Computed values

1. α-cristobalite SiO2(101) surface with 4.9 single silanol groups per nm², O atom (in C9H17HfN2O3; bonded to 2 O) of the adsorbed product of the step O-Hf(C5H5)(NMe2)2* + O3 → O-Hf(NMe2)2(C5H5O3)* (earlier: HfCp(NMe2)3 binds at O-H and loses NMe2 as HNMe2), surface concentration Γ = 0.61 nm⁻²: r²SCAN+rVV10 (remark: the product may have lower forms) O-O bond length (min) 1.44 Å, longest O–O bond 1.45 Å, height along the surface normal, measured from the adsorbate-free slab's topmost heavy atom 3.0 Å
2. low-density amorphous InGaZnO4 (4.75 g/cm³), In atom (bonded to 5 O at 2.06 to 2.22 Å), pristine structure from quench run 5: HSE06 on r²SCAN geometries (remark: such values missed their lab check, which had only other elements; a learned potential made the glass) C_Q(¹¹⁵In) -186 MHz
3. diffusive transport of boron along the Σ3[1-10](111) symmetric tilt GB in tungsten (bcc): DFT-r2SCAN (remark: this method missed its lab check) interstitial B E_m ∥ [1-10] 2.44 eV, interstitial B E_m ∥ [11-2] 2.44 eV
4. bare Cu(111), AlCl3 adsorbed, 0.88 nm² cell: r²SCAN+rVV10 shortest distance from the molecule's Al to the surface's Cu 2.48 Å, shortest distance from the molecule's Cl to the surface's Cu 2.54 Å, relative lengthening of the molecule's most elongated Al-Cl bond upon adsorption 6 %, net charge of the adsorbed molecule by Bader charge analysis -0.02 e